When Sr11CaSb9 in Iba2, No. 45 is calculated with r2SCAN+rVV10, the states at Fermi level with spin-orbit coupling is 0.32 per eV per atom.
We ran r2SCAN meta-GGA on Ca2Cu2Au in C2/m, No. 12 and found that its bulk modulus is 55 GPa.
When Li3Mg2RuO6 in C2/m, No. 12 is calculated with r2SCAN meta-GGA, the net moment is 0.0 μB per atom.
We ran r2SCAN+rVV10 shifted to the HSE06 gap on C20H24N2O6 in P-1, No. 2 and found that its refractive index at 589 nm (at 29° from b) is 1.52, its refractive index at 589 nm (at 32° from c) is 1.87 and its refractive index at 589 nm (at 51° from a) is 2.61.
When AgIn12Bi3 in P4/mmm is calculated with r2SCAN meta-GGA, the interband ε2 (3 eV) is 8.8 and the interband ε2 (5 eV) is 2.1.
We ran r2SCAN meta-GGA on Gd3O4Cl in Cmcm and found that its nearest neighbours (Gd–O) is 2.18 Å and its nearest neighbours (Gd–Cl) is 3.15 Å.
When NaAuS4O14 in P21/c, No. 14 is calculated with HSE06 hybrid DFT, the calculated least direct gap is 3.67 eV, the calculated band gap with spin-orbit coupling is 3.72 eV and the calculated least direct gap with spin-orbit coupling is 3.72 eV.
We ran r2SCAN+U on BaNiRuO6 in C2 and found that its net moment is 0.0 μB per atom.
When ZnPu2F8 in C2/m, No. 12 is calculated with r2SCAN+U, the nearest neighbours (Zn–F) is 1.91 Å and the nearest neighbours (Pu–F) is 2.23 Å.
When C5H11KO8S in P21, No. 4 is calculated with r2SCAN+rVV10, the calculated least direct gap slope with log volume is -4.09 eV and the hydrostatic bulk modulus is 25.9 GPa.
When beta-NdIr2Si2 is calculated with r2SCAN meta-GGA, the volume is 17 Å³ per atom.
When Sc6Rh7Ga16 in Fm-3m, No. 225 is calculated with r2SCAN meta-GGA, the shear modulus is 44.8 GPa, the Young's modulus is 121 GPa, the Poisson ratio is 0.35, the density is 7.48 g/cm³, the hydrostatic bulk modulus is 130 GPa and the universal anisotropy index is 1.2.